C16H24Mn2N2O10 (P-1) was studied in r2SCAN+rVV10, where its elastic shear modulus equals 12.2 GPa, its Young modulus equals 31.5 GPa, its negative ratio of transverse to axial strain equals 0.29, its density ρ equals 1.80 g cm⁻³, its bulk modulus of elasticity equals 21.7 GPa and its Ranganathan–Ostoja-Starzewski anisotropy index equals 3.0.
Within DFT (r2SCAN), FeMnZrSi2 (I-4m2) is found to have an elastic shear modulus of 79.8 GPa, a Young modulus of 200 GPa, a negative ratio of transverse to axial strain of 0.25, a density ρ of 5.96 g cm⁻³, a bulk modulus of elasticity of 136 GPa and a Ranganathan–Ostoja-Starzewski anisotropy index of 1.4.